1. triclinic SrRh$_{2}$(P$_{2}$O$_{7}$)$_{2}$ (space group P$\bar{1}$, no. 2), ($\bar{1}$ 1 2) facet, top layer O, then half a layer of O and O, from the bulk band edges: r²SCAN EA 4.94 eV
2. orthorhombic TiSnO$_{4}$ (space group Cmmm, no. 65), (1 1 0) facet, top layer O, then Sn, from the bulk band edges: r²SCAN EA 6.20 eV
3. triclinic CsH$_{3}$P$_{2}$O$_{6}$ (space group P$\bar{1}$, no. 2), (0 1 1) facet, top layer 2 H, then half a layer of O and O, from the bulk band edges: HSE06 EA -0.17 eV
4. orthorhombic LaSeCl (space group Pnma, no. 62), (1 0 0) facet, top layer Se, then Cl, from the bulk band edges: HSE06 EA 4.97 eV
5. orthorhombic strontium diazide (space group Fddd, no. 70), (0 0 1) facet, top layer half a layer of N, then Sr, from the bulk band edges: HSE06 EA 3.21 eV
6. tetragonal Ba$_{2}$SrIn$_{2}$O$_{6}$ (space group I4/mmm, no. 139), (1 0 3) facet, top layer Ba, then O, from the bulk band edges: HSE06 EA 1.62 eV
7. GaAl3As4 (space group P-43m), (110) surface, ending in GaAlAs2 over Al2As2, from the bulk band edges: r²SCAN EA 4.02 eV
8. monoclinic Cu$_{3}$PSe$_{3}$S (space group Cm, no. 8), (0 1 0) facet, top layer half a layer of CuSe, then CuSe, from the bulk band edges: r²SCAN EA 4.76 eV
9. tetragonal CsSbClF$_{3}$ (space group I$\bar{4}$2m, no. 121), (1 1 2) facet, top layer Cs, then 2 Cl, from the bulk band edges: HSE06 EA 1.29 eV
10. monoclinic silicon(IV) selenide (space group P2$_{1}$/c, no. 14), (1 0 0) facet, top layer Se, then Se and Si, from the bulk band edges: HSE06 EA 3.31 eV
11. half-Heusler ErAuSn (space group F$\bar{4}$3m, no. 216), (3 1 1) facet, top layer half a layer of Au, then Sn, from the bulk band edges: HSE06 (remark: 4f levels left out) EA 3.79 eV
12. triclinic sodium lithium carbonate (space group P1, no. 1), (0 1 1) facet, top layer Li, then Li$_{2}$O, from the bulk band edges: r²SCAN EA 0.43 eV
13. Tl2Te3 (space group C2/c), (001) surface, ending in half a plane of Te over Te and Tl, from the bulk band edges: r2SCAN+rVV10 EA 4.11 eV
14. orthorhombic RuSbAs (space group Pmn2$_{1}$, no. 31), (0 1 1) facet, top layer As, then As and Ru, from the bulk band edges: r²SCAN EA 4.79 eV
15. orthorhombic cesium aluminum chloride (space group Pnma, no. 62), (0 0 1) facet, top layer Cl, then Cl and CsCl$_{2}$, from the bulk band edges: r2SCAN+rVV10 EA 1.86 eV
16. orthorhombic stannous oxide (space group Pmn2$_{1}$, no. 31), (1 3 0) facet, top layer O (out of SnO), then Sn (out of SnO) and SnO, from the bulk band edges: HSE06 EA 3.25 eV; vs experimental value: SnO (P4/nmm): electron affinity = 3.8 eV (printed film about 4 nm thick, UPS)
17. rhombohedral sodium metathioborate (space group R$\bar{3}$c, no. 167), (10$\bar{1}$1) facet, top layer S, then BS, from the bulk band edges: HSE06 EA 3.03 eV
18. BaGa2Sb2 (space group Pnma), (100) surface, ending in Ga over Ba, from the bulk band edges: HSE06 EA 3.13 eV
19. monoclinic Cu$_{3}$GaAl$_{2}$Se$_{6}$ (space group C2, no. 5), (1 1 $\bar{2}$) facet, top layer 3 Cu, then 3 Se, 3 Cu, 3 Se and 3 Al, from the bulk band edges: HSE06 EA 3.81 eV
20. RbCaBr3 (space group Pnma), (010) surface, ending in RbBr over Br, from the bulk band edges: r2SCAN+rVV10 EA 0.91 eV
21. Si2(CN2)N2 (space group Aea2), (100) surface, ending in N over Si, from the bulk band edges: HSE06 EA 1.91 eV
22. BaAg2SnTeSe3 (space group P1), (01-1) surface, ending in half a plane of Ba over Se, from the bulk band edges: HSE06 EA 2.60 eV
23. Ca2 Co1 O6 W1 (001) (space group P2₁/c, #14), top layer Ca₂O₂, then 2 O, from the bulk band edges: HSE06 EA 1.16 eV
24. BaAg2SnS4 (space group I222), (011) surface, ending in half a plane of Ba over S, from the bulk band edges: r²SCAN EA 2.64 eV
25. cubic ruthenium diselenide (space group Pa$\bar{3}$, no. 205), (1 0 0) facet, top layer Se, then Ru, from the bulk band edges: HSE06 EA 4.58 eV
26. rhombohedral ScAl(BO$_{3}$)$_{2}$ (space group R$\bar{3}$, no. 148), (2$\bar{1}$$\bar{1}$6) facet, top layer O, then B, O, O, O, ScAl and O, from the bulk band edges: HSE06 EA 1.89 eV
27. tetragonal Zn$_{2}$SnSiP$_{4}$ (space group I$\bar{4}$, no. 82), (1 1 0) facet, top layer ZnSnP$_{2}$, then P, from the bulk band edges: r²SCAN EA 3.95 eV
28. BaCu2O3 (space group Cmmm), (111) surface, ending in O over Cu, from the bulk band edges: HSE06 EA 2.02 eV
29. orthorhombic Sr$_{3}$In$_{2}$P$_{4}$ (space group Pnnm, no. 58), (0 1 0) facet, top layer Sr, then P, from the bulk band edges: r2SCAN+rVV10 EA 1.96 eV
30. tetragonal Ba$_{2}$TbNbO$_{6}$ (space group I4/m, no. 87), (1 1 0) facet, top layer O, then 2 Ba, from the bulk band edges: r²SCAN (remark: 4f levels left out) EA 0.57 eV
31. Sr4RhO6 (space group R-3c), (10-11) surface, ending in Sr over 2 O, from the bulk band edges: HSE06 EA 3.25 eV
32. orthorhombic Mg$_{2}$TaN$_{3}$ (space group Cmc2$_{1}$, no. 36), (1 1 0) facet, top layer MgN, then MgTaN, from the bulk band edges: r²SCAN EA 1.68 eV